Calculated properties

1. KLaRu2O6 in P4/mmm: MACE-MPA-0 (machine-learned potential) energy of formation -1.84 eV per atom